TaVC in P3m1, (11-20) surface, 6.0 Å film / PBEsol / E_vac − E_F 3.6 eV
monoclinic ZrS2 in P21/c, #14, neutral Zr self-interstitial, simulation box of 24 atoms / PBEsol / displacement d_max of the most displaced host atom 0.400 angstrom
hexagonal TaMoTe4 in P-6m2, #187, neutral Te vacancy (next to 3 Mo), 24-atom cell, μ_i = μ_i(pure element) / rev-vdW-DF2 / ΔE_f 3.1 eV
tetragonal Ga2CoRu in P4/mmm, #123, (1 1 0) slab, film thickness 6.2 Å / PBEsol / electronic density of states at the Fermi level N(E_F) 1.296 states/eV per atom
orthorhombic ordered Ge0.5Si0.5O2 in Cmmm, #65, (1 0 0) slab, film thickness 6.1 Å / PBEsol / valence band maximum below the vacuum level 8.2 eV
orthorhombic TiHfN in Cmmm, #65, substitutional Zr on the Hf site, site fraction 1/8 / WC / density of states within about 0.4 eV of the Fermi energy 0.481 states/eV per atom
rock salt YS / r2SCAN / density of states within about 0.2 eV of the Fermi energy 0.438 states/eV per atom / average v_F 9.033 10⁵ m/s
monoclinic Ti2BC in P21/m, #11 / PBEsol / atomic volume 10 Å³ per atom